{"formula": "monoclinic TiGeSiO6", "sg": "P2, monoclinic", "case": "-1% (001) biaxial strain", "xc": "MACE-MPA-0 (machine-learned potential)", "volume per atom [Å3/atom]": 16.8}
{"formula": "In2GaAl2N5", "sg": "R3m", "case": "+1.2% biaxial strain in the (0001) plane", "xc": "GGA-PBEsol", "a [Å]": 3.316, "unit-cell parameter c [Å]": 40.35, "density [g/cm³]": 5.488, "average distance from each atom to its closest neighbor [Å]": 1.951, "shortest center-to-vertex distance in the Al coordination polyhedron [Å]": 1.865, "distance from aluminum to the furthest atom in its first coordination sphere [Å]": 1.990}